DFT results

LiFePO4 (R-3), +4.5% biaxial strain in the (0001) plane | LDA+U (remark: not the ground state) | theoretical band-gap energy 0.00 eV
simple cubic Ge (Pm-3m) | PBE+SOC | theoretical band-gap energy 0.00 eV